Simulation summary

## ferroelectric t-KNbO₃(001) (P4mm) between (001)-oriented silver plates with no voltage across them, 17 cation planes thick, ending in KO, fcc Ag strained to fit the film, abrupt single-domain model, at the interface that the polarization points toward
r2SCAN+rVV10 results
remark: not checked against measurements
interplanar distance from the film's interfacial cation layer to the nearest electrode plane: 2.69 angstrom
out-of-plane buckling of the electrode's atomic layer adjacent to the film: 0.51 angstrom
electrode Bader charge (half nearest the interface): 1.02 e/nm²
mean Bader charge on the outermost oxygen atoms of the film: -1.18 e
maximum vertical offset Δz of the film's O from its outermost cations (positive toward the electrode): 0.12 angstrom

## reaction of adsorbed Al(CH₃)₃ with adsorbed TiCl₄ to give adsorbed Al(CH₃)₃Cl and adsorbed TiCl₃ on Al-terminated γ-TiAl(110)
optB88-vdW//rev-vdW-DF2 results
remark: this method puts whole depositions too far uphill
ΔrE for separately adsorbed species: 0.58 eV